Simulation summary

According to r²SCAN+rVV10, LiScTeSe in P3m1 has a theoretical minimum vertical gap between the valence and conduction bands of 1.71 eV and a theoretical energy gap including spin-orbit interaction of 1.03 eV.
According to r²SCAN+rVV10, C16H13NO2S in Cc has a 2p orbital population per C atom (occupied states) of 2.7, a C 2p-band center vs. VBM (occupied states) of -5.53 eV, a 1s orbital population per H atom (occupied states) of 0.6, a H 1s-band center vs. VBM (occupied states) of -6.02 eV, a 2p orbital population per O atom (occupied states) of 4.3 and an O 2p-band center vs. VBM (occupied states) of -5.56 eV.
According to r²SCAN shifted to the HSE06 gap, AlTiNbO6 in P42nm has a n_o(589 nm) of 2.28 and a c-axis refractive index at 589 nm of 2.44.
According to r²SCAN, Nb4FeGe in P4/mcc has a 4p orbital population per Ge atom (occupied states) of 2.9 and a mean energy of the filled germanium 4p states measured from the Fermi level of -3.79 eV.
At the HSE level, Na3Li2Br3Cl2 in I4/mmm shows a theoretical E_g of 5.5 eV.
At the r²SCAN level, Zr2B in C2/m shows a Re(ε) at 633 nm of -3.5 and an imaginary dielectric function ε_2(633 nm) of 24.
At the r²SCAN+rVV10 level, AgPS3 in P42/mnm shows an energy separation between the two highest valence bands of 0.00 eV.
At the r²SCAN level, In6PoO12 in R-3 shows a ⟨q_Bader⟩(In) of 1.99 e, a ⟨q_Bader⟩(Po) of 3.02 e and a ⟨q_Bader⟩(O) of -1.25 e.
At the HSE level, KWCl6 in C2/c shows a max. abs. magnetic moment per W atom (within atomic spheres) of 0.59 μ_B.
According to r²SCAN, YPtAl6 in P4/mmm has an unscreened intraband plasma energy of 4.27 eV, a lowest plasmon energy ħω_pl of 15.70 eV, a plasmonic figure of merit −ε′/ε″ at 633 nm of 0.01, a solar absorptance of an opaque sample of 39 %, a fraction of daylight transmitted by a 10-nm-thick film of 19 % and a hyperbolic bandwidth of 0.00 eV.
According to r²SCAN+rVV10 shifted to the HSE06 gap, KTl5Cl6 in C2/m has an energy at which direct absorption first reaches 1 per micrometre of 3.53 eV, a theoretical absorption edge offset above E_g of 0.03 eV, an energy at which direct absorption first reaches 10 per micrometre of 4.19 eV, a direct optical absorption coefficient α at λ = 589 nm of 0.00 per μm and a theoretical maximum power conversion efficiency of a 0.5 μm thick solar cell from direct absorption of 1.1 %.
At the r²SCAN level, Y3PdPt in P-1 shows a ⟨q_Bader⟩(Y) of 1.49 e, a ⟨q_Bader⟩(Pd) of -2.04 e and a ⟨q_Bader⟩(Pt) of -2.41 e.
At the r²SCAN level, Ti5WSn2 in I4/mmm shows an average volume of titanium atoms by Bader partitioning of 12.6 Å^3, an average volume of tungsten atoms by Bader partitioning of 26.9 Å^3 and an average volume of tin atoms by Bader partitioning of 25.4 Å^3.
According to r²SCAN, La2IrAg in Pnma has a worst-axis ρ_0λ of 36.6 ×10⁻¹⁶ Ω m².
According to r²SCAN, YCoC in P42/mmc has an elastic modulus c11 of 337 GPa, an elastic modulus c12 of 39.7 GPa, an elastic modulus c13 of 67.1 GPa, an elastic modulus c33 of 217 GPa, an elastic modulus c44 of 52.1 GPa and an elastic modulus c66 of 37.9 GPa.
According to r²SCAN, Ba3CaPt2O9 in P-3m1 has a V_zz(Ca) of -0.37 ×10²¹ V/m², a Ca quadrupolar asymmetry parameter η_Q of 0.00, a magnitude of e²qQ/h at the Ca site of 0.360 MHz and a highest zero-field quadrupole resonance frequency of the Ca nuclei of 0.077 MHz.